Calculated properties

free-standing (111) slab of monoclinic (P21/c) HfO2 with 5 cation layers, with 4 × (O replaced by 2 F) on each face per 49 Å² cell / one-shot HSE06 on r2SCAN+rVV10 orbitals and geometries (remark: not checked against measurements; the k-mesh can miss a band edge) / Eea relative to the bulk conduction-band edge (mean of both sides): 4.95 eV
bcc Ta(110)/CsCl-type NiAl(110) interface, listed from the bottom up, matched at 6:4 surface cells, each crystal's close-packed rows turned from the last one's by 16° / r2SCAN + Landauer transport (remark: this method missed its lab check on sharp joins of pure metals; an idealized interface) / RA product: 1.10 fΩ m² / mean electron reflectance for upward incidence from the lower Ta: 68.8 % / average reflection probability of electrons arriving from the overlying NiAl: 48.2 % / Landauer conductance per unit area: 0.5326 ×10¹⁵ S/m²
amorphous In-Ga-Zn oxide (In:Ga:Zn = 1:3:6), O atom (neighbours Ga at 1.83 Å (which has 4 O), Zn at 1.96 Å (4 O), In at 2.24 Å (6 O)), defect-free, quenched sample 4, rearranged to a lower form, 1 eV broadening, energy scale calibrated to ZnO's measured peak / r2SCAN with a full core hole (remark: not checked against measurements; a learned potential made the glass) / O K-edge absorption cross section at the 1st of 4 peaks: 1.08 Mb / O K-edge XAS peak cross-section (peak 2 of 4): 0.56 Mb / O K-edge XANES peak cross-section (peak 3 of 4): 0.49 Mb / O K-edge absorption cross section at the 4th of 4 peaks: 0.52 Mb
bare W(110), MoOF4 adsorbed on a full inhibitor layer of acetylacetone (enol) (bound by Hacac → C5H7O2* + ½ H2; 2.7 per nm²), less one molecule per cell,, 1.48 nm² cell, gas at 10 Pa / transition-state theory on optB88-vdW//r2SCAN+rVV10 (remark: not checked against measurements; its electronic state is in doubt; with estimated vibrations) / log10 of the equilibrium site occupancy (fraction of sites) by the intact molecule at 400 °C, neglecting reactions: 0.0